| crystal | method | remark | chemisorption or physisorption energy (negative if bound) [eV] | formation energy relative to Zr(s), CH₄(g), NH₃(g) and H₂(g) [eV] |
|---|---|---|---|---|
| Zr(N(CH3)2)4 adsorbed on Si-terminated ZrSi2(021) (axes c < a < b) | optB88-vdW//rev-vdW-DF2 | the same calculation in rev-vdW-DF2 missed its lab check | -2.35 | 3.16 |